{"formula": "tetragonal scheelite VBiO4", "sg": "I41/a", "case": "(001) biaxial strain, ε = +2%", "xc": "r²SCAN", "out-of-plane strain ε⊥ for the (001) orientation [%]": -2.107}